Within B3LYP, CoZnO₃ (R3̄, rhombohedral) (+1% uniaxial strain along [0001]) is found to have a largest atomic spin magnetic moment of 0.533 μB.

Within SCAN, Pb2BiVO6 (Amm2) is found to have a hole effective mass m_h* harmonically averaged over directions of 0.787 m_0.

Pb₃Sn₂S₂Se₃ (R3m, rhombohedral) (+1.5% biaxial strain in the (001) plane) was studied in GGA-PBE, where its theoretical smallest direct gap equals 0.211 eV.

MoCr₂Si₆ (C222, orthorhombic) (-2.4% biaxial strain in the (001) plane) was studied in GGA-PBE, where its volume equals 12.1 Å^3/atom.

MgCdZn₂O₄ (Pm, monoclinic) (+1.2% uniaxial strain along [010]) was studied in GGA-PBE, where its elastic strain energy equals 0.556 meV per atom and its longitudinal stress in uniaxial tension (+) or compression (−) equals 1.200 GPa.

rhombohedral double perovskite Ba₂BiSbO₆ was studied in vdW-DF-C09, where its formation energy per atom equals -2.34 eV/atom.

Within r²SCAN, Ruddlesden-Popper Sr2SnO4 (I4/mmm) (-2% biaxial strain in the (001) plane) is found to have a strain component in the direction normal to (001) of 1.333 %.

Within PET-OMat-S (machine-learned potential), Mn₂AlSb (P2₁, monoclinic) (+1.6% biaxial strain in the (100) plane, other dimensions held) is found to have an elastic strain energy of 6.458 meV per atom and a ⟨σ_∥⟩ (tension positive) of 3.884 GPa.